Calculated properties

| formula | case | functional | remark | result |
|---|---|---|---|---|
| HF₂⁻-mediated Si–O bond scission in [Si(OH)₃–OB(OH)₃]⁻ (borosilicate glass cluster model) in water | associative pathway, 3 additional explicit waters, etchant concentration 1 mol/L | ωB97M-V/SMD//B3LYP-D4 | this method missed its lab check; continuum solvation is poor at so high a charge | overall free-energy barrier ΔG‡ (25 °C, largest climb from the reactants or any earlier minimum) 56.3 kJ/mol; base-10 logarithm of the per-bond Eyring rate in s⁻¹ at 25 °C and an etchant concentration of 1 mol L⁻¹ 2.9; log k2 (Eyring, per bond, k2 in M⁻¹ s⁻¹, 25 °C, infinite dilution) 2.9 |
| aqueous-phase Si–O bond scission in the SiO₂ model cluster Si(OH)₂F-OSiH₃ by H2O with the assistance of H₂PO₄⁻ | associative pathway, 3 additional explicit waters, etchant concentration 1 mol/L | PBE0-D3(BJ)/SMD//B3LYP-D4 | this method missed its lab check | overall free-energy barrier ΔG‡ (25 °C, largest climb from the reactants or any earlier minimum) 57.1 kJ/mol; base-10 logarithm of the per-bond Eyring rate in s⁻¹ at 25 °C and an etchant concentration of 1 mol L⁻¹ 2.8 |
| acid hydrolysis of the Ga–P bond in the GaP cluster model Ga(OH)₂(H₂O)-PH₂ by aqueous H₃O⁺ | 1 M etchant, +3 explicit H2O, hydrolytic cleavage | ωB97M-V/C-PCM//B3LYP-D4 | this method missed its lab check; the metal has fewer neighbors than in many solids, so may react far more easily than its film; the metal may hold too few waters; ωB97M-V's barriers on metals are below measured ones | overall free-energy barrier ΔG‡ (25 °C, largest climb from the reactants or any earlier minimum) 66.0 kJ/mol; base-10 logarithm of the per-bond Eyring rate in s⁻¹ at 25 °C and an etchant concentration of 1 mol L⁻¹ 1.2 |
| Si(NHSiH₃)₂(NH₂)-NH₂ + HF reaction in water (Si–N bond breaking, silicon nitride cluster model) | with 3 extra explicit water molecules and 1 M etchant, via an associative route other than the lowest route identified | ωB97M-V/C-PCM//B3LYP-D4 | this method missed its lab check; ωB97M-V's Si-N barriers are far below those from measured etch rates | overall free-energy barrier ΔG‡ (25 °C, largest climb from the reactants or any earlier minimum) 27.9 kJ/mol |